At the rev-vdW-DF2 level, Al substituting for Zr in ZrNbS₃Te in P3m1, No. 156 (1 in 4) (remark: doubtful: it includes the strain energy of another functional's geometry) shows a substitution energy E_sub of 0.93 eV.
According to mBJ, the neutral Ga vacancy in ordered Sc₀.₅In₀.₂₅Ga₀.₂₅N in Cmmm, No. 65 (32-atom cell) (remark: doubtful) has a net magnetic moment of the simulation cell (spin only) of 3 μ_B.
At the BLYP level, MgV₂O₆ in C2/m, No. 12 (remark: doubtful: it includes the strain energy of another functional's geometry) shows a formation enthalpy of -2.61 eV per atom. Measurements on it find a formation enthalpy of -2200.5 kJ/mol (298 K).
At the GGA-PBEsol level, Zr4CN in Cmmm shows a formation enthalpy of -1.03 eV per atom.